First-principles data

compound; symmetry; case; theory; remark; surface energy σ [J m-2]
B3AsP2; Cc; (13-3) surface; r2SCAN; -; 1.91
LiInI2; I-42d; (312) surface; r2SCAN+rVV10; perhaps lowered by a distortion; 0.18
Ga(OH)F2; Pnma; (101) surface; r2SCAN; -; 0.63
SrLa5ZnW2O13Cl5; P-1; (01-1) surface; r2SCAN+rVV10; perhaps lowered by a distortion; 0.86
HfSb2; Cmcm; (010) surface; r2SCAN+rVV10; -; 0.22
Ag3Au8; C2/m; (31-2) surface; r2SCAN; -; 0.89
Y2Ni12P7; P-6; (21-31) surface, no spin; r2SCAN+rVV10; -; 1.81
Fe2MnSn; P4/mmm; (111) surface; r2SCAN; -; 1.24
LaPaO4; R-3m; (01-12) surface; r2SCAN; -; 0.84
Ta2O5; C2/c; (110) surface; r2SCAN; -; 0.49
Ba13Au14Bi14; P-3m1; (0001) surface; r2SCAN; -; 0.34
Gd3GaO; Pm-3m; (111) surface; r2SCAN; -; 1.09
double perovskite La2MgGeO6; -; (02-21) surface; r2SCAN; -; 1.45
Ni2As; P4/nmm; (111) surface, no spin; r2SCAN; -; 0.94
MgZnAlO2(BO3); Pbam; (201) surface; r2SCAN; may be polar; 1.28
Ni(NO3)2; P-1; (1-22) surface; r2SCAN+U+rVV10; -; 0.31